- CH<sub>3</sub>CH(CH<sub>3</sub>)OH* → CH<sub>3</sub>CH(CH<sub>2</sub>)OH* + H* on Ir(111) precovered with 1.9 hfac nm⁻², 1.61 nm² cell, hfac: hexafluoroacetylacetonate: harmonic transition-state theory on rev-vdW-DF2 (remark: this method missed its lab check on clean surfaces' barriers; may be too fast, as any rise to the separated fragments isn't counted) log10 of the forward rate constant in s⁻¹ (200 °C) 7.4, log10 of the forward rate constant in s⁻¹ (300 °C) 8.3, log10 of the forward rate constant in s⁻¹ (400 °C) 9.0
- the reaction Rh(MeCp)(chd)* → Rh(MeCp)* + chd* on Rh(211) precovered with 7.9 NH per nm², 1.78 nm² cell, chd: 1,3-cyclohexadiene: harmonic transition-state theory on rev-vdW-DF2 (remark: this method missed its lab check on clean surfaces' barriers; DFT didn't follow the whole path; may be too fast, as any rise to the separated fragments isn't counted) log10 of the forward rate constant in s⁻¹ (200 °C) -4.7, log10 of the forward rate constant in s⁻¹ (300 °C) -1.5, log10 of the forward rate constant in s⁻¹ (400 °C) 0.7, log10 of the reaction probability per collision from the gas (300 °C, if the layer doesn't block it) -10.8
- the reaction AlFI2* → AlFI* + I* on Al-terminated D023-ZrAl3(110): harmonic transition-state theory on optB88-vdW//rev-vdW-DF2 (remark: the same calculation in rev-vdW-DF2 missed its lab check on barriers) log10 of the forward rate constant in s⁻¹ (200 °C) 11.4, log10 of the forward rate constant in s⁻¹ (300 °C) 11.6, log10 of the forward rate constant in s⁻¹ (400 °C) 11.7, log10 of the backward rate constant in s⁻¹ (300 °C, per site at unit coverages) 11.6, log10 of the reaction probability per collision from the gas (300 °C) 0.0
- splitting of Mo(CH<sub>2</sub>CHCH<sub>2</sub>)<sub>4</sub>* into Mo(CH<sub>2</sub>CHCH<sub>2</sub>)<sub>3</sub>* and CH<sub>2</sub>CHCH<sub>2</sub>* on the (110) face of molybdenum with preadsorbed oxygen at 11.4 × 10¹⁴ cm⁻², surface cell area 1.75 nm²: harmonic transition-state theory on r2SCAN+rVV10//rev-vdW-DF2 (remark: the same calculation in rev-vdW-DF2 missed its lab check on clean surfaces' barriers; the layer has a lower arrangement that the search missed; may be too fast, as any rise to the separated fragments isn't counted) log10 of the forward rate constant in s⁻¹ (200 °C) -1.2, log10 of the forward rate constant in s⁻¹ (300 °C) 1.1, log10 of the forward rate constant in s⁻¹ (400 °C) 2.8, log10 of the reaction probability per collision from the gas (300 °C, if the layer doesn't block it) -4.7
- the reaction N2H4* → NH2NH* + H* on Ru(10-15) precovered with 1.8 PhEt per nm², 1.69 nm² cell, PhEt: ethylbenzene: harmonic transition-state theory on RPBE//rev-vdW-DF2 log10 of the forward rate constant in s⁻¹ (200 °C) 7.8, log10 of the forward rate constant in s⁻¹ (300 °C) 8.8, log10 of the forward rate constant in s⁻¹ (400 °C) 9.5, log10 of the backward rate constant in s⁻¹ (300 °C, per site at unit coverages) 4.5
- the reaction Ru(EtCp)2* → Ru(cyclo[C(CHCH3)CHCHCHCH])(EtCp)* + H* on Al-terminated RuAl(100) precovered with 1.9 CH3CH(CH2)CH3 per nm², 1.61 nm² cell: harmonic transition-state theory on RPBE//rev-vdW-DF2 (remark: may be too fast, as any rise to the separated fragments isn't counted; the reactant is unbound in this method, so this means little) log10 of the forward rate constant in s⁻¹ (200 °C) -2.1, log10 of the forward rate constant in s⁻¹ (300 °C) 0.4, log10 of the forward rate constant in s⁻¹ (400 °C) 2.2
- the reaction Al(CH3CH(CH2)CH3)3* + CuCl* → Al(CH3CH(CH2)CH3)3Cl* + Cu* on Al/Cu-terminated θ-CuAl2(101): harmonic transition-state theory on r2SCAN+rVV10//rev-vdW-DF2 (remark: the same calculation in rev-vdW-DF2 missed its lab check on barriers; only an estimate, as no saddle converged) log10 of the forward rate constant in s⁻¹ (200 °C, per site at unit coverages) 6.5, log10 of the forward rate constant in s⁻¹ (300 °C, per site at unit coverages) 7.4, log10 of the forward rate constant in s⁻¹ (400 °C, per site at unit coverages) 8.1, log10 of the backward rate constant in s⁻¹ (300 °C, per site at unit coverages) 8.5
- cleavage of NiCl<sub>2</sub>* into NiCl* and Cl* on NiSi(111) with Ni/Si termination and 6.9 preadsorbed Cl per nm², surface cell area 1.16 nm²: harmonic transition-state theory on RPBE//rev-vdW-DF2 (remark: the layer rearranges into a higher form than its reference, and a lower one may exist; the saddle has no imaginary mode on a rigid slab) log10 of the forward rate constant in s⁻¹ (200 °C) 6.5, log10 of the forward rate constant in s⁻¹ (300 °C) 7.5, log10 of the forward rate constant in s⁻¹ (400 °C) 8.2, log10 of the backward rate constant in s⁻¹ (300 °C, per site at unit coverages) 0.3